Crystal, Case, Method, Remark, "Log10 of the rate constant of crossing the barrier in s⁻¹ (from the adsorbed state, 100 °C)", "Log10 of the rate constant of crossing the barrier in s⁻¹ (from the adsorbed state, 200 °C)", "Log10 of the rate constant of crossing the barrier in s⁻¹ (from the adsorbed state, 300 °C)", "Log10 of the rate constant of crossing the barrier in s⁻¹ (from the adsorbed state, 400 °C)"
α-cristobalite SiO2(101) with 4.9 Q3 silanols (single Si-OH) per nm², "reaction Sn-O-H* + HfCl4 → Sn-O-HfCl3* + HCl (next cycle's ligand exchange; following O-H* + SnCl4 → O-SnCl3* + HCl and then O-SnCl3* + H2O → O-SnCl2(OH)* + HCl and then O-SnCl2(OH)* + H2O → O-SnCl(OH)2* + HCl and then O-SnCl(OH)2* + H2O → O-Sn(OH)3* + HCl; the grafted Sn is bonded to one O and one OH of the surface), 1.63 nm² surface cell", transition-state theory on RPBE//r2SCAN+rVV10, r2SCAN+rVV10 missed its lab check on barriers; a lower path may exist; the starting surface has a lower form, -1.9, 1.3, 3.5, 5.0